Calculated properties

According to r2SCAN+rVV10, Im-3m Li(111) on Fm-3m Cu(111), fit 3 has a work per unit area to separate the interface into two free surfaces of 2.01 J m⁻², a shortest interatomic distance across the interface of 2.45 angstrom and a contact potential across the interface of -2.05 eV.
At the r2SCAN+rVV10 level, the Cmcm InI (010)/Fd-3m Si (100) interface, fit 2 shows a work per unit area to separate the interface into two free surfaces of 0.694 J m⁻², a shortest interatomic distance across the interface of 2.60 angstrom and an interface dipole barrier of -1.17 eV.
At the r2SCAN+rVV10 level, the Cc Cu2GeSe3 (010)/Fm-3m NaCl (110) interface shows a work per unit area to separate the interface into two free surfaces of 0.521 J m⁻², a shortest interatomic distance across the interface of 2.52 angstrom and an interface dipole barrier of 1.29 eV.
At the r2SCAN+rVV10 level, Pnma ZrGe(001) on P63/mmc Ru(0001) shows a work per unit area to separate the interface into two free surfaces of 3.63 J m⁻², a shortest interatomic distance across the interface of 2.46 angstrom and a contact potential across the interface of -1.24 eV.
At the r2SCAN+rVV10 level, the F-43m ZnS (100)/Pnma CaMnO3 (010) interface shows a work per unit area to separate the interface into two free surfaces of 1.47 J m⁻², a shortest interatomic distance across the interface of 2.02 angstrom and an interface dipole barrier of -0.965 eV.
According to r2SCAN+rVV10, the P6_222 TaGe2 (0001)/R-3 BaSnF6 (11-20) interface (remark: this method failed a lab check: work of separation) has a work per unit area to separate the interface into two free surfaces of 1.17 J m⁻².
At the r2SCAN+rVV10 level, the Pnma GeSe (100)/P6_3/mmc GaS (0001) interface shows a work per unit area to separate the interface into two free surfaces of 0.272 J m⁻², a shortest interatomic distance across the interface of 3.39 angstrom and an interface dipole barrier of 0.0744 eV.
At the r2SCAN+rVV10 level, the Sb (0001)/Mg2SiO4 (100) interface (remark: this method failed a lab check: a work of adhesion's change between two substrates) shows a reversible work per unit area to separate the interface into two free surfaces of 0.380 J m⁻², a work of adhesion (capped at twice the metal surface energy) of 0.384 J m⁻² and an equilibrium contact angle of 73.8 °.
At the r2SCAN+rVV10 level, the Pm-3m Ti3InN (110)/P6_3/mmc MoS2 (0001) interface (remark: this method failed a lab check: work of separation) shows a work per unit area to separate the interface into two free surfaces of 2.20 J m⁻².
According to r2SCAN+rVV10, the I4_1/a CaWO4 (101)/P6_3/mmc BN (0001) interface has a work per unit area to separate the interface into two free surfaces of 0.366 J m⁻², a shortest interatomic distance across the interface of 2.67 angstrom and an interface dipole barrier of 0.228 eV.
According to r2SCAN+rVV10, F-43m CdSe(110) on Cmcm Ta3N5(001) has a work per unit area to separate the interface into two free surfaces of 0.800 J m⁻², a shortest interatomic distance across the interface of 2.27 angstrom and an interface dipole barrier of 0.723 eV.
At the r2SCAN+rVV10 level, I4/mmm MoSi2(101) on P21/m V2O5(001) (remark: this method failed a lab check: work of separation) shows a work per unit area to separate the interface into two free surfaces of 1.87 J m⁻².